r²SCAN gives GaAl5O9 in P-3, #147 (remark: the crystal is unstable) a −ΔE_rxn with solid Ni of 0.02 eV per Ni atom.